First-principles data

[r²SCAN+rVV10 on r²SCAN geometries] fluorinated monoclinic HfO2(-111), with 18.3 F per nm², after adding 6.1 HF per nm², one impact of a neutral 50 eV Ar atom, incident along the normal, aimed at a point 0.1 Å from the highest Hf atom, on a line that passes 1.11 Å from F 1.6 Å above the top and 1.72 Å from F 1.2 Å above the top, slab at 0 K, at the moment of the greatest force on the projectile (remark: not checked against measurements; one trajectory, not a mean): potential energy referenced to the undisturbed surface and a distant projectile = 25.39 eV
[r2SCAN] Si0.5Ge0.5(100)-(2×1), with one H on each dimer atom, one impact of a neutral 25 eV Ar atom, incident along the normal, on a line that passes 0.67 Å from H 1.4 Å above the top and 1.18 Å from Ge at the top, slab at 0 K, at the moment of the greatest force on the projectile (remark: not checked against measurements; one trajectory, not a mean): potential energy referenced to the undisturbed surface and a distant projectile = 9.56 eV
[r²SCAN+rVV10 on r²SCAN geometries] H/Si(111) at 1 ML on top Si sites with 7.8 H atoms per nm² swapped for F, one impact of a neutral 50 eV Ar atom, incident along the surface normal, on a trajectory passing 1.72 Å from the F atom 1.6 Å above the top and 1.72 Å from the Si atom at the top, substrate at 0 K, at the moment of maximum force on the projectile (remark: not checked against measurements; one trajectory, not a mean): potential energy referenced to the undisturbed surface and a distant projectile = 24.40 eV